Computed values

h-MgO in P63/mmc
functional: PBE
remark: doubtful: it includes the strain energy of another functional's geometry
energy relative to the rocksalt structure: 38.64 meV/atom

delta′-NbN in P63/mmc, started as P63/mmc
functional: r2SCAN
remark: doubtful: it includes the strain energy of another functional's geometry
energy relative to the rocksalt structure: -217.4 meV/atom

hexagonal TiC in P63/mmc
functional: MACE-MPA-0 (machine-learned potential)
energy relative to the rocksalt structure: 249.0 meV/atom

GeTe in F-43m
functional: HSE06
remark: doubtful: it includes the strain energy of another functional's geometry
energy relative to the rocksalt structure: 250.3 meV/atom

rhombohedral GeSe
functional: PW91
remark: doubtful: it includes the strain energy of another functional's geometry
energy relative to the rocksalt structure: -13.41 meV/atom

tetragonal CdTe in I4/mmm
functional: SCAN
remark: doubtful: it includes the strain energy of another functional's geometry
energy relative to the rocksalt structure: 2.55 meV/atom

hexagonal ScN in P63/mmc, starting from the P-3m1 structure
functional: r2SCAN
remark: doubtful: it includes the strain energy of another functional's geometry
energy relative to the rocksalt structure: 283.3 meV/atom